DFT results

Crystal & Symmetry & Case & Method & Remark & Result \\
\hline
SOCl2 adsorbed on Si(111), with one H on each top Si atom & - & coverage 0.87 per nm², reacted: split into SOCl (on Si) and Cl (on Si), 1 S-Cl bond opened & r2SCAN+rVV10 & not checked against measurements; other products may be lower & E_ads for reactive adsorption from the gas phase (negative if exothermic) -0.85 eV \\
amorphous In-Ga oxide (In:Ga = 1:2) & - & O atom (bonded to 3 In and 1 Ga; 3.18 Å from the defect) at an O vacancy (charge 0; the missing O was bonded to 2 Ga; nearest metals Ga at 1.6 Å, Ga at 1.7 Å, Ga at 2.6 Å, In at 3.3 Å and In at 3.5 Å) & DFT-r2SCAN & not checked against measurements; a learned potential made the glass; with the core hole its sign may differ & initial-state chemical shift of the O 1s binding energy from its mean in the defect-free film -0.24 eV; initial-state O 1s core-level binding energy shift relative to the same atom in the defect-free structure -0.10 eV \\
Bi (bismuth) & R-3m & (11-20)-oriented surface, A7 structure, 15.9 Å slab, relaxed in the 1×1 cell, cut between atomic planes 2.27 Å apart, for the outermost Bi atom & DFT-r2SCAN & may depend on the slab's thickness & outward relaxation relative to the bulk-terminated position -0.19 Å; magnitude of the lateral shift from the unrelaxed bulk position 0.19 Å; q_Bader -0.02 e; d_min(Bi-Bi) 2.937 Å \\
a-Ga-Zn-O (cation ratio Ga:Zn = 1:1) & - & Ga atom (bonded to 5 O at 1.88 to 2.02 Å), defect-free, quenched sample 3 & HSE06 on r2SCAN geometries & such values missed their lab check; a learned potential made the glass & ⁷¹Ga C_Q -24.3 MHz \\
Hf(NMe2)4 adsorbed on bare 4H-SiC(11-20) & - & coverage 0.93 per nm², intact & r2SCAN+rVV10 & partly dissociated, with a bond stretched by over 18% & total Bader charge summed over the adsorbate atoms, net of nuclear charge -0.40 e; adsorption-induced vacuum level shift -2.45 eV \\
ferroelectric o-phase (Pca21) Hf0.5Zr0.5O2 (001) layer between two grounded Ti-terminated TiN (111) contacts & - & 8 cation planes thick, ordered alloy, rock-salt TiN strained to fit the film, abrupt single-domain model, polarization counted from cubic fluorite, with W in place of the metal of the electrode's first plane at its top interface & PBEsol on r2SCAN+rVV10 geometries & not checked against measurements; such voltages were far off in lab checks, mostly with the wrong sign & V_built-in (top-electrode minus bottom-electrode electron barrier, zero electric displacement) 0.72 V \\
B1 magnesium oxide & - & complex formed by a gallium-on-magnesium substitution and a scandium-on-magnesium substitution (Ga_Mg–Sc_Mg), charge +1, spin 1/2, about C2v symmetry, nucleus: Mg with 6 O at 2.07 to 2.11 Å, 4.24 Å from the atom with the most spin, mean of 2 alike & DD-PBE0 on HSE06 geometries & this charge is never the stable one; the isotropic part lacks core polarization & ²⁵Mg isotropic hyperfine coupling constant -5.63 MHz; ²⁵Mg axial hyperfine parameter b (A∥ = a + 2b) -0.33 MHz \\
baddeleyite-type hafnium oxide & - & complex formed by a titanium-on-hafnium substitution and a missing oxygen atom (Ti_Hf–v_O), on the O site with 3 Hf neighbours at a mean 2.08 Å, net spin 0 μB at charge +2 and 1 μB at charge +1 & HISS & the host also self-traps holes; such values missed their lab check & vertical PL energy, valence band hole captured by the defect at q = +1 2.13 eV; vertical absorption energy for exciting a valence band electron to the defect at charge +2 4.45 eV \\
amorphous Ga-Zn oxide (Ga:Zn = 2:1) & - & O atom (neighbours Ga at 1.84 Å (which has 4 O), Ga at 1.87 Å (4 O), Ga at 1.95 Å (5 O)), defect-free, quenched sample 4, 1 eV broadening, energy scale calibrated to ZnO's measured peak & r2SCAN with a full core hole & such values missed their lab check; a learned potential made the glass & X-ray absorption onset E_onset at the O K edge (0.25 Mb criterion) 532.88 eV; center of gravity of the O K-edge absorption from 528 to 548 eV 538.97 eV; O K-edge XAS peak position (1st of 2 peaks) 534.5 eV; position of the 2nd of 2 oxygen K-edge absorption peaks 539.6 eV \\
adsorbate-free Pt(111) & - & C atom (bonded to 3 H and C) of intact adsorbed EtOH, coverage 0.94 per nm² & PBEsol ΔSCF on r2SCAN+rVV10 geometries & - & C 1s binding energy (referenced to the Fermi level, calibrated to one measured line) 283.99 eV \\
amorphous InGaZnO4 with a surface OH density of 6.9 nm⁻² & - & Hf atom (in C6H17HfN2O; bonded to O and 2 N, and to 3 O of the surface) of the adsorbed product of the step O-Hf(NEtMe)3* + H2O → O-Hf(NEtMe)2(OH)* + HNEtMe (earlier: Hf(NEtMe)4 binds at O-H and loses NEtMe as HNEtMe), coverage 0.86 per nm² & HSE06 ΔSCF on r2SCAN+rVV10 geometries & its lab check passed, but had no case like this; one small patch, and a learned potential made the glass; the surface is metastable, as it has a lower form; its calibration, in a metal, may not carry over; the product may have lower forms; less sure for a transition metal in a compound & Hf 4f7/2 binding energy (referenced to the vacuum level of the adsorbate-free surface, calibrated to one measured line) 20.41 eV \\
the reaction Ta(CH3O)4N* + H* → Ta(CH3O)3N* + CH3OH* on N-terminated ε-TaN(10-11) & - & - & RPBE//rev-vdW-DF2 & this method puts whole depositions too far uphill & energy of reaction with all species adsorbed separately 0.45 eV \\
argutite (germanium dioxide) & - & yttrium-on-germanium substitution (Y_Ge), net spin 2 μB at charge +1 and 1 μB at charge 0 & DFT-HSE06 & from an extrapolated curve; such values missed their lab check & reorganisation energy λ for q = +1, starting at the q = 0 equilibrium geometry 1.04 eV; dimensionless Huang–Rhys coupling constant S for the defect relaxing in charge state +1 from its charge 0 geometry 25 \\
(110) surface of GaP, otherwise clean & - & reaction H* + H* → H2(g) (recombinative desorption) at two top atoms that face each other across a trough (Ga-H and P-H), 1.25 nm² cell & r2SCAN+rVV10 & - & μ_z(TS) − μ_z(initial surface) per cell with z pointing out of the surface 0.02 e Å; change in outward dipole moment per cell from the pre-reaction to the post-reaction surface (any gaseous product removed) -0.03 e Å \\
a free-standing (101) film of 6 cation layers cut from tetragonal (P42/nmc) ZrO2 & - & indexed on a 3.6 × 3.6 × 5.2 Å cell, with 2 H2O taken up on each face, doped with 1 Ti for Zr per 45 Å² cell, dopants in the second cation layer & r2SCAN on r2SCAN+rVV10 geometries & not checked against measurements & dopant solution energy (rutile TiO2 consumed, monoclinic ZrO2 formed) 0.233 eV per Ti \\
TiSi (titanium monosilicide) & Pnma & rhodium diffusion via vacancies, on Si's site, paired with a vacancy of Si, axes b < c < a & DFT-r2SCAN & not checked against measurements & solute–vacancy binding energy (positive = attractive) 0.32 eV \\
amorphous In-Ga-Zn-O (In:Ga:Zn = 1:3:6) & - & Ga atom (bonded to 4 O; to 5 O without the defect; 3.86 Å from the defect) at an O vacancy (charge +2; the missing O was bonded to 2 Ga and 1 Zn; nearest metals Ga at 1.6 Å, Ga at 2.0 Å, Zn at 2.4 Å, Ga at 3.3 Å and Zn at 3.3 Å) & DFT-r2SCAN & such values missed their lab check; a learned potential made the glass; includes a lasting rearrangement of the glass & ⁷¹Ga C_Q -18.6 MHz; quadrupolar asymmetry 0.73 \\
perovskite SrTiO3:Zr (1 Zr_Ti per 4 f.u.) & - & (110) film at +2% biaxial strain, space group P1, pseudocubic axes a ≤ b & r2SCAN+rVV10 & this method missed its lab check; for one orientation of the dopants; the cell is polar, so this may be a frozen ferroelectric's response; r2SCAN+rVV10 missed a lab check of how strain shifts anatase's soft mode; omits the quantum motion that keeps real SrTiO3 non-polar & fractional soft-mode contribution to ε_ion along c 0.31 \\
aqueous-phase [Cu(C6H8N3O2)(H2O)4]+ & - & octahedral, doublet, ligand bound by 1 amine N and 1 ring N, protonated at ring N; ligand, in any protonation state: L-histidinate & ωB97M-V/SMD//B3LYP-D4 with no outer waters & - & orbital energy of the HOMO -9.105 eV; energy of the lowest unoccupied molecular orbital (which may be diffuse) -0.504 eV; continuum solvation energy -446.2 kJ mol⁻¹; μ (center-of-mass origin) 22.74 D \\
α-cristobalite SiO2(101) surface with 4.9 single silanols/nm² & - & etch step (*NH)SiF(CH3)2 + HF(g) + H2O(g) → *NH2 + H2O(g) + SiF2(CH3)2(g) (HF breaking the last Si-N back bond, with H2O as the proton's relay), 1.63 nm² cell & transition-state theory on RPBE//r2SCAN+rVV10 & r2SCAN+rVV10 missed its lab check on barriers; a higher saddle may lie on the way & log₁₀[k(25 °C)/s⁻¹] for reaction from the adsorbed complex -5.2; log₁₀[k(250 °C)/s⁻¹] for reaction from the adsorbed complex 2.3; log₁₀[k(600 °C)/s⁻¹] for reaction from the adsorbed complex 6.2 \\
LaF3(0001) & - & ligand transfer F* + SiHCl(CH3)2 → H* + SiFCl(CH3)2, which hands H to a top La atom (originally bonded to 9 F), 1.33 nm² cell & r2SCAN+rVV10 & the saddle covers only a later part of the step & hydrogen-lanthanum distance in the transition-state geometry, for the bond that forms 2.41 Å; silicon-fluorine distance in the transition-state geometry, for the bond that forms 1.63 Å; silicon-hydrogen distance in the transition-state geometry, for the bond that breaks 2.32 Å; F-La distance at the transition state, a bond that the reaction breaks, shorter of two 2.66 Å; F–La distance at the saddle point, longer of two bonds broken by the reaction 4.54 Å; lower bound on the imaginary frequency of the transition state 101 cm^-1 \\
near-interface B_Si in SiO2/4H-SiC (polar faces) & - & 1.5 Å into the 4H-SiC from interface 2, the C face, (000-1), of 4H-SiC against SiO2, at a site bonded to 4 C & DFT-HSE06 & one site in one model & net spin magnetic moment in charge state +1 0.00 Bohr magnetons; shortest interatomic distance from the B atom to a bonded neighbour, C, charge state +1 1.616 Å; atomic charge of B in the intrinsic atomic orbital basis, charge state +1 0.18 e \\
a-HfO2/a-InGaZn4O7 stack & - & O atom (bonded to 1 Ga at 1.89 Å, 2 Zn at 2.00 to 2.02 Å and 1 Hf at 2.32 Å; 2.8 Å from the defect's centre; 0.6 Å into the amorphous InGaZn4O7 from the interface) at an O vacancy with 2 N in place of 2 O beside it (charge 0; 1.1 Å into the amorphous InGaZn4O7 from the interface) in a stack & r2SCAN ΔSCF on HSE06 geometries & atoms' shifts narrowly missed their lab check; one small model of the interface; includes a wider rearrangement of the stack & ΔE_B(O 1s) referenced to the average line position inside the a-InGaZn4O7 layer without the defect -0.54 eV \\
the aqueous cleavage of the Si-Si bond of SiH2-SiH2 in the ring SiH2(SiH2)4 (a cluster model of amorphous silicon) by water & - & 3 further explicit waters, in pure water, direct path with no adduct & r2SCAN-D4/SMD//B3LYP-D4 & this method missed its lab check & ΔG_RC relative to isolated reactants (T = 25 °C) 21.9 kJ mol⁻¹; TS1 free energy relative to the separate reactants at 25 °C (Si-O forms, Si-Si breaks, 2 H transfers) 109.1 kJ mol⁻¹; Gibbs energy with respect to the infinitely separated reactants of the intermediate with the bond cleaved and a new group attached to the centre at 25 °C 93.3 kJ mol⁻¹; Gibbs energy ΔG at 25 °C of transition state 2 (2 hydrogen transfers) referenced to infinitely separated reactants 84.7 kJ mol⁻¹; G_rel of the product complex (25 °C, reference: infinitely separated reactants) -47.7 kJ mol⁻¹ \\
outward diffusion of F at the Co/Si-terminated CoSi2(110) surface & - & the most weakly bound atom of an adsorbed layer of 9.9 F atoms/nm² (8 per cell), with the others left on the surface, from its most stable site 2.15 to 4.3 Å deep to that up to 2.15 Å deep & rev-vdW-DF2 & not checked against measurements; the shallow and deep sites lie at nearly one depth; the layer reconstructs the surface, and other reconstructions may be lower; a host atom moved far off its site & overall barrier height excluding zero-point energy 0.73 eV; ΔZPE‡ -0.01 eV; attempt frequency at 300 °C 4.6e+12 s⁻¹ \\
alpha-alumina & R-3c & complex formed by a lanthanum-on-aluminum substitution and a zirconium-on-aluminum substitution (La_Al–Zr_Al), charge -1, spin 1, about C1 symmetry, nucleus: Al with 6 O at 1.85 to 2.01 Å, 3.47 Å from the atom with the most spin & DFT-HSE06 & the isotropic part lacks core polarization & ²⁷Al Fermi contact coupling A_iso 8.47 MHz; b(²⁷Al) = (A_∥ − A_iso)/2 0.63 MHz \\
surface reaction SiH3Cl* → SiH3* + Cl* over NiSi(111) (Ni/Si termination) at an iPr-amd coverage of 1.3 per nm² & - & 1.54 nm² cell, iPr-amd: N,N'-diisopropylacetamidinate & optB88-vdW//rev-vdW-DF2 & the same calculation in rev-vdW-DF2 missed its lab check on clean surfaces' barriers; the clean surface was searched harder than the layer; only an estimate, as no saddle converged; the clean surface's cell may differ in width; it binds differently on the clean surface & coverage-induced shift of the transition-state energy from its clean-surface value, both relative to the gas phase -0.35 eV \\
AlN(10-10), with one NH2 on each top Al and one H on each top N & - & band of the Al-N stretch of NH2 bonded to Al (the higher in wavenumber of 2 such; one mode per cell) at the reacting site before the step N-H* + MoO2Cl2 → N-MoO2Cl* + HCl, 0.9 nm² cell & r2SCAN+rVV10 & less sure, as it couples to atoms that were held & harm. freq. 764 cm^-1; harmonic frequency with H replaced by D 728 cm^-1 \\
potassium-doped HfO2 in the polar Pca2_1 phase, K on 6.25% of cation sites with compensating V_O on 4.69% of O sites & - & stress-free, one quasi-random Hf30K2O61 cell, single domain, axis 1 the long one and 3 along the polarization as counted from fluorite & DFT-r2SCAN & not checked against measurements; the polar phase is strongly distorted & elastic stiffness coefficient c44 (Voigt notation) 74 GPa; elastic stiffness coefficient c55 (Voigt notation) 71 GPa; elastic stiffness coefficient c66 (Voigt notation) 84 GPa \\
beta-silicon nitride & - & complex formed by a magnesium-on-silicon substitution and a titanium-on-silicon substitution (Mg_Si–Ti_Si), charge -1, spin 1/2, about C1 symmetry, nucleus: Si with 4 N at 1.72 to 1.74 Å, 1.74 Å from the atom with the most spin, the higher in isotropic coupling's size of 2 such & DD-PBE0 on HSE06 geometries & the isotropic part lacks core polarization & A_iso(²⁹Si) 28.9 MHz; ²⁹Si anisotropic HFCC A_aniso (A∥ = A_iso + 2A_aniso) 0.25 MHz \\
GaF3(01-12) plus one GaF3 unit & - & reaction Ga* + F* + SiBr4(g) → GaBr* + SiFBr3(g) at the added Ga atom (originally bonded to 6 F), 2.01 nm² cell & rev-vdW-DF2//r2SCAN+rVV10 & not checked against measurements & ligand-uptake reaction energy -0.96 eV \\
bare Cu(100) substrate & - & ordered monolayer of the alcohol C12H26O (R-OH → RO* + ½ H2, R = dodecyl), 5.26 molecules per nm², 2 per cell & BEEF-vdW on rev-vdW-DF2 geometries & this kind of calculation missed its lab check; such changes were mostly too negative & work function change upon coating -1.06 eV \\